Computed values

compound, symmetry, theory, result
Rb5Mn6F17, Immm, "a learned potential, Reuss's bound at 300 K, on a structure that the potential relaxed and DFT didn't", Reuss bulk modulus at 300 K from a machine-learning interatomic potential 61.2 GPa
LiYBi2, P4/nmm, DFT (r2SCAN), B0 46 GPa